First-principles data

1. CaBi2HfO6 (R3), Hf on Bi's site, site 3a at 0 0 0.22, in the growth that favours it most: r²SCAN with HSE06 band edges (remark: further charges may be stable) formation energy with the Fermi level at midgap 0.57 eV
2. MgMo$_2$O$_7$ (No. 14), at T = 300 K: r²SCAN wavenumber below which modes carry 50% of the heat in a polycrystal with 100 nm grains 56 cm^-1, wavenumber below which modes carry 90% of the heat in a polycrystal with 100 nm grains 293 cm^-1
3. Sr$_2$CaPN (No. 123): HSE06 + SOC a-axis Seebeck coefficient α$_a$ (undoped, T = 600 K) -304 μV/K, a-axis Seebeck coefficient α$_a$ (undoped, T = 900 K) -189 μV/K, Seebeck tensor component S$_{cc}$ at 600 K without doping -48 μV/K, Seebeck tensor component S$_{cc}$ at 900 K without doping -29 μV/K
4. a-AlN, substitutional Ir on the Al site, mean across sites: HSE06 (remark: this method missed its lab check in oxides; a learned potential made the glass) vertical level position in the gap measured from E$_V$, charge change 0 to -1 3.28 eV, E$_C$ − E$_t$, vertical transition 0 → -1 0.24 eV, vertical level position in the gap measured from E$_V$, charge change -1 to 0 0.80 eV, E$_C$ − E$_t$, vertical transition -1 → 0 2.72 eV, vertical level position in the gap measured from E$_V$, charge change -1 to -2 3.31 eV, E$_C$ − E$_t$, vertical transition -1 → -2 0.21 eV
5. Mg$_2$CdTe$_3$ (No. 9): r²SCAN+rVV10 rms displacement of Mg along the a axis at 298 K 0.143 Å, rms displacement of Mg along the b axis at 298 K 0.142 Å, root mean square atomic displacement (Mg, ∥ c, 298 K) 0.143 Å, rms displacement of Cd along the a axis at 298 K 0.152 Å, rms displacement of Cd along the b axis at 298 K 0.152 Å, root mean square atomic displacement (Cd, ∥ c, 298 K) 0.152 Å
6. YAuBi2 (P4/nmm), 197Au Mössbauer spectrum: r²SCAN+rVV10 Au quadrupole splitting -0.44 mm/s, EFG tensor eigenvalue V$_{zz}$ for Au -4.19 ×10²¹ V/m², EFG asymmetry parameter η at the Au site 0.00
7. K2IrCl4F2 (C2/m): r²SCAN calculated E$_g$^SOC 0.53 eV
8. Ba$_8$PtGa$_2$ (No. 12): r²SCAN+rVV10 EFG tensor eigenvalue V$_{zz}$ for Pt -8.40 ×10²¹ V/m², EFG asymmetry parameter η at the Pt site 0.31, EFG tensor eigenvalue V$_{zz}$ for Ga 2.30 ×10²¹ V/m², EFG asymmetry parameter η at the Ga site 0.45, Ga NQCC (absolute value) 9.51 MHz, Ga NQR frequency ν$_{NQR}$ (highest line) 4.91 MHz